According to PBEsol, a neutral Tc vacancy in LiTcF6 (Fm-3m) (32-atom cell, from the pure elements) has an energy of formation of 16.0 eV.
At the PET-MAD-S 1.6 (machine-learned potential) level, the neutral Hg_Zn defect (next to 3 S and 1 Se) in Hg1 S1 Se2 Zn2 (P3m1) (24-atom cell, from the pure elements) shows an energy of formation of 1.3 eV.
According to PBEsol, the neutral Mg_Sb defect (4-fold site) in Ir4 Mg1 Sb3 Sr2 (P-4m2) (30-atom cell) has an electronic density of states near the Fermi level (within about 0.4 eV) of 0.481 states/eV per atom.
At the r²SCAN+SOC level, the (10-10) surface of In1 Pd2 Ti1 (P63/mmc) (7.6 Å film) (remark: doubtful: it includes the strain energy of another functional's geometry) shows a γ_surf of 1.7 J m-2.
At the r²SCAN+rVV10+SOC level, a vanadium-for-Mo substitution in Mo2 Nb1 Si6 (C222) (1 in 8) (remark: doubtful: the average over energy may be far from the value at the Fermi level itself, and can even change the other way) shows an electronic density of states near the Fermi level (within about 0.4 eV) of 0.282 states/eV per atom.
At the HSE06 level, L10 VPt shows a calculated band gap of 0.0 eV.
At the SCAN level, N5 Nb4 (I4/m) shows an electronic density of states near the Fermi level (within about 0.4 eV) of 0.225 states/eV per atom.
According to HISS, NiTi2O5 (Cmcm) has a maximum site-projected spin moment of 1.759 μB.
According to optB88-vdW, the neutral Va_Mo defect in Mo2 Nb1 Si8 W1 (I4/mmm) (24-atom cell) has an electronic density of states near the Fermi level (within about 0.4 eV) of 0.296 states/eV per atom.
According to BLYP, the neutral Va_Pt defect (next to 1 Pt and 4 Sb) in Ba1 Pt2 Sb2 (C2/m) (40-atom cell, from the pure elements) (remark: doubtful: it includes the strain energy of another functional's geometry) has an energy of formation of 0.3 eV.
At the N12 level, the In_Ge defect (site 7 of 9) in ordered Sn0.25Ge0.5625Si0.1875 (P1) (1 in 18) (remark: doubtful) shows a substitution energy of 0.7 eV.
At the PBEsol level, the (100) surface of CdHg2Zn2Se5 (I-4m2) (8.3 Å film) shows an electron affinity of 4.5 eV.